We ran r2SCAN+D3(BJ) on C incorporated on the As sublattice (C_As) in Fr3Cu3As2 (space group R-3m) (1 of 8 replaced) and found that its substitution energy E_sub is 3.68 eV.
When a RuNiCu2(11-20) slab (space group R3m) (6.4 Å slab) is calculated with HSE03 (remark: doubtful: it includes the strain energy of another functional's geometry), the surface energy σ is 1.59 J m⁻².
We ran MACE-MPA-0 (machine-learned potential) on Ag3AuGa3 (space group Amm2) and found that its maximum zone-centre phonon frequency ω_max of the modelled cell is 136.7 cm-1.
When the (100) surface of V5Mo2 (space group C2/m) (4.5 Å film) is calculated with PBEsol, the DOS within ~0.2 eV of EF is 1.340 states/eV per atom.
We ran evGW0@PBEsol on GaAlPAs (space group Cm) and found that its calculated energy band gap is 1.95 eV.
We ran r²SCAN on a film with its surfaces parallel to the (001) planes of Ba2PdGa2 (thickness ≈ 11 Å, indices referred to the ordered cell) and found that its work function is 2.37 eV.
When a neutral Sr vacancy (V_Sr) in Sr2InSn (space group Fm-3m) (relative to the pure elements, supercell of 32 atoms) is calculated with r²SCAN (remark: doubtful), the defect formation energy is 1.60 eV.
When HgSb2S2Cl2 (space group C2/m) is calculated with PBEsol, the bulk elastic modulus is 18 GPa.
We ran r²SCAN on a Ca2MoO5(100) slab (space group C2) (12.9 Å slab) and found that its surface energy σ is 1.06 J m⁻².
We ran EV93 on a LaCu2P2(100) slab (space group I4/mmm) (11.6 Å slab) and found that its work function is 3.47 eV.
We ran LDA on the (100) surface of BaScSi (space group P4/nmm) (9.5 Å film) and found that its calculated energy band gap is 0.00 eV.
We ran HSEsol on Co8Li3ZnGe4 (space group I4/mmm) (remark: doubtful: it includes the strain energy of another functional's geometry) and found that its energy relative to the composition-weighted average of Co2ZnGe and Co2LiGe in their P4/mmm forms is -36.84 meV atom⁻¹.
We ran r²SCAN on Zn2Cd2STe3 (space group Cmm2) and found that its hole effective mass (harmonic mean over directions) is 0.243 m_0 and its energy relative to the composition-weighted average of Cd4STe3 and Zn4STe3 in their P-43m forms is 12.81 meV atom⁻¹.
We ran r²SCAN on neutral Li at an interstitial site (Li_i) in ordered InAs0.75Sb0.25 (space group Pmm2) (32 atoms per supercell) and found that its largest displacement of a host atom is 0.083 Å.
We ran MACE-MPA-0 (machine-learned potential) on S incorporated on the Sb sublattice (S_Sb) in Ga5AlAs5Sb (space group Cm) (1 of 4 replaced) and found that its substitution energy E_sub is -0.74 eV.
When an ordered In0.5Ga0.5O(11-20) slab (space group R-3m) (7.5 Å slab) is calculated with PBEsol, the surface energy σ is 1.28 J m⁻².
When Ni incorporated on the Rh sublattice (Ni_Rh) (site 1 of 2) in V5Rh4Pd (space group P4/mmm) (25% Ni doping) is calculated with TPSS, the DOS within ~0.4 eV of EF is 1.085 states/eV per atom.
When a (0001) film of Ti3Mo2 (about 9 Å thick ({111} on the underlying cubic axes), with Mn for the outermost Ti) is calculated with HSE12s, the calculated energy band gap is 0.00 eV.
We ran r²SCAN on a neutral Ga vacancy (V_Ga) in InGaAl3P5 (space group P1) (40 atoms per supercell) (remark: doubtful: the cells may be in different spin or electronic states, so their differences needn't come from the stated change) and found that its average outward displacement of the defect's nearest neighbors is -0.135 Å.
We ran r²SCAN on Mo2RuCu (space group P4mm) and found that its atomic volume is 14.2 A^3/atom.
When MgAg2TiS4 (space group I-4) is calculated with HSE06, the hole effective mass (harmonic mean over directions) is 1.089 m_0.
We ran PBEsol on a neutral Pd vacancy (V_Pd) in LaPdGa5 (space group P4/mmm) (28 atoms per supercell) and found that its DOS within ~0.4 eV of EF is 0.434 states/eV per atom.
When a neutral Mo vacancy (V_Mo) (next to 2 Mo, 2 Nb and 4 Ti) in Ti2NbMo5 (space group I4/mmm) (32 atoms per supercell) is calculated with r²SCAN, the average outward displacement of the defect's nearest neighbors is -0.040 Å and the largest displacement of a host atom is 0.065 Å.
We ran r²SCAN on InGaS3 (space group Cmc21) and found that its median optical transition energy is 6.216 eV.
When a FeRh2In(110) slab (space group Fm-3m) (4.4 Å slab) is calculated with HSE12s, the work function is 4.42 eV.
We ran HSE06 on Nb incorporated on the Ge sublattice (Nb_Ge) in Ga2Ge2O7 (space group C2/m) (1 of 6 replaced) and found that its calculated width of the largest electronic gap close to EF is 3.845 eV and its calculated gap between the highest occupied and lowest unoccupied levels is 0.000 eV.
We ran r2SCAN+D4 on a neutral Ag vacancy (V_Ag) (next to 2 Ag, 9 Al and 1 Cu) in Ag2CuAl4 (space group Imm2) (relative to the pure elements, supercell of 35 atoms) (remark: doubtful: it includes the strain energy of another functional's geometry) and found that its defect formation energy is 0.63 eV.
We ran LDA on Co incorporated on the Si sublattice (Co_Si) (next to 1 Ge, 2 Si and 1 Sn) in ordered Si0.5Ge0.375Sn0.125 (space group Cmm2) (1 of 16 replaced) (remark: doubtful) and found that its net spin magnetic moment per cell is 0.405 μB and its max. atomic spin moment ms is 0.197 μB.
When Ag incorporated on the Ni sublattice (Ag_Ni) in Ti3NiGe2Si2 (space group Pm) (1 of 4 replaced) is calculated with HSE06, the DOS within ~0.4 eV of EF is 0.366 states/eV per atom.
We ran r²SCAN on WV2IrO8 (space group Imm2) and found that its a-axis length is 6.527 Å, its cell length b is 6.606 Å and its unit cell dimension c is 5.866 Å.
We ran PBEsol on the (100) surface of RbNaO (space group P4/nmm) (8.1 Å film) and found that its ionisation energy is 2.04 eV.
When the (101) surface of Ti2Pd3Ag (space group P4/mmm) (11.0 Å film) is calculated with HSE06, the work function is 4.12 eV.